First-principles data

YGaS3 in R3m was studied in r²SCAN+rVV10, where its theoretical density equals 3.65 g/cc, its E_hull (compound itself excluded from the hull) equals 93 meV per atom and its E_coh equals 4.86 eV per atom.

tetragonal Li-Ca-Mg-Tl compound Li2Ca2MgTl5 in P4/mbm, No. 127 was studied in DFT (r2SCAN), where its theoretical density equals 7.74 g/cc, its E_hull (compound itself excluded from the hull) equals 53 meV per atom, its E_coh equals 2.23 eV per atom and its total density of states (TDOS) at EF equals 0.39 per eV per atom.

monoclinic titanium trisulfide (TiS3) in P21/m, No. 11 was studied in r²SCAN+D4, where its theoretical density equals 3.20 g/cc and its E_hull (compound itself excluded from the hull) equals -22 meV per atom. In the lab, it shows a density of 3.25 g/cm³ (x-ray).

Within DFT (r2SCAN), tetragonal silver tungsten sulfide (Ag2WS4) in I-4, No. 82 is found to have a theoretical density of 5.28 g/cc, an E_hull (compound itself excluded from the hull) of 71 meV per atom and an E_coh of 4.02 eV per atom.